Computed values

Formula  Symmetry  System  expt.  Functional  Remark  Result
AgAlS2  P3m1  -0.5% biaxial strain in the (10-10) plane  unstrained AgAlS2 (chalcopyrite, I-42d): band gap = 3.13 eV  HSE06 hybrid DFT  -  theoretical bandgap energy 2.90 eV
Cr₂Ta₂C₃  C2/m, monoclinic  +3% equibiaxial strain in (010)  -  r2SCAN+rVV10  -  DOS within ~0.2 eV of E_F 0.456 states/eV per atom; ΔE vs. the undeformed cell 33.68 meV/atom; average of the two in-plane principal stresses (tension taken as positive) 15.88 GPa
ordered TaNbGe₀.₅Si₀.₅  P4mm, tetragonal  -  -  r2SCAN meta-GGA  -  density 10.74 g/cm^3; mean distance to the closest neighbouring atom 2.617 Å; lattice parameter a 3.729 Å; lattice parameter c 7.213 Å; avg. NN distance at the Nb site (8 neighbors) 2.682 Å
ScZrIn  Cmcm, orthorhombic  -  -  HSE06 hybrid DFT  doubtful: a missing or small moment may come from starting with too little spin, or none  volume per atom 22.6 A^3/atom